At the r²SCAN level, BaMnAsF (P4/nmm) shows an avg. spin mag. moment per Mn (own + induced) of 4.58 μ_B.